We ran r2SCAN+U on orthorhombic LiPbCrO4 (Imma, no. 74) and found that its electron effective mass m* is 0.64 m0.
When Mg2RhAl6 (P-3m1) is calculated with DFT (r2SCAN), the Vzz at the Mg nucleus is 0.99 ×10²¹ V/m², the ηQ(Mg) is 0.00, the unsigned quadrupole coupling constant (QCC) of Mg is 4.74 MHz, the maximum magnesium nuclear quadrupole resonance (NQR) frequency is 1.42 MHz, the Vzz at the Rh nucleus is -4.15 ×10²¹ V/m² and the ηQ(Rh) is 0.00.
When monoclinic C13H12N4O (P21, no. 4) is calculated with r2SCAN+rVV10, the C–H nearest-neighbor distance is 1.08 Å, the C–N nearest-neighbor distance is 1.29 Å, the C–O nearest-neighbor distance is 1.36 Å and the C–C nearest-neighbor distance is 1.39 Å.
When MgPd2In2 (P4/mbm) is calculated with DFT (r2SCAN), the imaginary dielectric function ε2 (interband only) at 3 eV is 9.4 and the imaginary dielectric function ε2 (interband only) at 5 eV is 6.3.